| Formula | Space group | System | Theory | Remark | Result |
|---|---|---|---|---|---|
| sapphire (alumina) | - | complex of a Ge substitutional on Al and an O interstitial, charge 0, spin 1/2, about C1 symmetry, nucleus: O with 4 Al at 1.82 to 1.99 Å, 2.16 Å from the atom with the most spin | DD-PBE0 on HSE06 geometries | this charge is never the stable one | a_iso(¹⁷O) -30.2 MHz; ¹⁷O dipolar hyperfine coupling T (A∥ = a_iso + 2T) -7.59 MHz; nuclear quadrupole coupling constant of ¹⁷O 2.12 MHz; net unpaired spin inside the atomic Voronoi polyhedron 0.041 electrons |
| hafnium oxide | Pca2₁ | complex of a C substitutional on O and a Si substitutional on Hf, charge -1, spin 1/2, on the O site with 4 Hf at a mean 2.18 Å, about C1 symmetry, nucleus: O with 3 Hf at 2.03 to 2.10 Å, 2.48 Å from the atom with the most spin | DD-PBE0 on HSE06 geometries | this charge is never the stable one; the electron may be partly the host's own | a_iso(¹⁷O) -41.7 MHz; ¹⁷O dipolar hyperfine coupling T (A∥ = a_iso + 2T) -10.3 MHz; nuclear quadrupole coupling constant of ¹⁷O -0.79 MHz; net unpaired spin inside the atomic Voronoi polyhedron 0.068 electrons |
| monoclinic ZrO2 | P21/c | F on O's site next to La on Zr's site, charge +1, spin 1/2, on the O site with 3 Zr at a mean 2.09 Å, about C1 symmetry, nucleus: O with 3 Zr at 2.15 to 2.25 Å and 1 La at 2.40 Å, 4.48 Å from the atom with the most spin | HSE06 | a lower, rearranged state exists | a_iso(¹⁷O) -3.15 MHz; ¹⁷O dipolar hyperfine coupling T (A∥ = a_iso + 2T) -2.00 MHz; nuclear quadrupole coupling constant of ¹⁷O 0.93 MHz; asymmetry of the EFG tensor 0.46; net unpaired spin inside the atomic Voronoi polyhedron 0.011 electrons; p-projected spin magnetization within the atom's PAW sphere 0.010 electrons |